First-principles data

- CoMnFeF6 [Cm]: r2SCAN+U energy of the lowest non-ferromagnetic order relative to the ferromagnetic state -13 meV per magnetic atom